EuCo2Si2 (space group I4/mmm)
functional: GGA-PBEsol
total magnetic moment per atom: 1.4 μB/atom

tetragonal Al2Co2NiPt (110) surface (space group P4mm, tetragonal), d_slab = 3.9 Å
functional: PBEsol+SOC
total magnetic moment per atom: 0.4 μB/atom

LaY2Fe2Ni7 (space group C2)
functional: BEEF-vdW
total magnetic moment per atom: 0.5 μB/atom

monoclinic Br6K2V (110) surface (space group C2/m, monoclinic), d_slab = 11.7 Å
functional: GGA-PBEsol
total magnetic moment per atom: 0.1 μB/atom

Cr2InCl6 (space group P-31m), (11-20) surface, 9.3 Å film
functional: r²SCAN
total magnetic moment per atom: 0.8 μB/atom

tetragonal CoCu2O2S2Sr2 (space group I4/mmm, tetragonal)
functional: HSE06
total magnetic moment per atom: 0.3 μB/atom

MnRu2Sn (space group Fm-3m), (110) surface, 6.5 Å film
functional: HSE06
remark: not the ground state
total magnetic moment per atom: 0.9 μB/atom

tetragonal Co3Fe3Ni (110) surface (space group I4mm, tetragonal), d_slab = 6.9 Å
functional: r2SCAN+rVV10
total magnetic moment per atom: 2.2 μB/atom

ZrMnGe (space group Pnma), (010) surface, 5.6 Å film
functional: GGA-PBEsol
total magnetic moment per atom: 0.7 μB/atom

Nb2Co7, (001) film, about 12 Å thick, with Ni for the outermost Co
functional: GGA-PBEsol
total magnetic moment per atom: 0.5 μB/atom

V2Ni3 (space group Cmcm), (001) surface, 6.1 Å film
functional: HSE06
total magnetic moment per atom: 0.9 μB/atom

VTe2 (space group R3m)
functional: r2SCAN+rVV10
total magnetic moment per atom: 0.3 μB/atom